DFT results

## MoTa2O6 (001) (P4_2/mnm, no. 136), film 17.0 angstroms in thickness
PET-MAD-S 1.6 (machine-learned potential) results
surface energy: 2.37 J/m2

## In4NP2As (Cm), (010) surface, 6.0 Å film
r²SCAN+rVV10 results
surface energy: 0.82 J/m2

## Nb2ZrC2 (100) (Immm, no. 71), film 6.4 angstroms in thickness
r²SCAN+SOC results
surface energy: 3.23 J/m2

## Ga2Mo2Ti (100) (P4/mbm, no. 127), film 13.3 angstroms in thickness
LDA results
remark: doubtful: it includes the strain energy of another functional's geometry
surface energy: 2.99 J/m2

## AlPdSrBa (11-20) (R3m, no. 160), film 11.0 angstroms in thickness
HSE03 results
remark: doubtful: it includes the strain energy of another functional's geometry
surface energy: 0.53 J/m2

## NaKCsP (10-10) (P-3m1, no. 164), film 9.0 angstroms in thickness
r2SCAN results
surface energy: 0.28 J/m2

## AgHf (001) (P4/nmm, no. 129), film 6.5 angstroms in thickness
r2SCAN results
surface energy: 3.04 J/m2

## Hf4C2SbAs (P-6m2), (11-20) surface, 6.7 Å film
PET-MAD-S 1.6 (machine-learned potential) results
surface energy: 2.24 J/m2

## IrPt3Sb8 (R-3), (0001) surface, 7.5 Å film
HSE06 results
remark: doubtful: it includes the strain energy of another functional's geometry
surface energy: 1.19 J/m2

## ordered Cd0.75Hg0.25S0.5Se0.5 (11-20) (R3m, no. 160), film 4.2 angstroms in thickness
PET-MAD-S 1.6+D3(BJ) (machine-learned potential) results
surface energy: 0.40 J/m2

## InI2 (001) (Pnna, no. 52), film 16.6 angstroms in thickness
AM05 results
remark: doubtful: it includes the strain energy of another functional's geometry
surface energy: 0.01 J/m2

## Al3NiPtRu (110) (P4mm, no. 99), film 6.4 angstroms in thickness
HSE06 results
remark: doubtful: it includes the strain energy of another functional's geometry
surface energy: 1.80 J/m2